First-principles data

| Crystal | Symmetry | System | Theory | Remark | Triply degenerate eigenvalue of the elastic dipole tensor (> 0 for dilatation of the crystal) [eV] |
|---|---|---|---|---|---|
| Co | Fm-3m | Sn on Co's site | DFT (PBEsol) | the same calculation in RPBE missed its lab check | 12.1 |